First-principles data

When K2Ag2ThS4 [C2/m] is calculated with MS1, the formation energy is -1.23 eV/atom.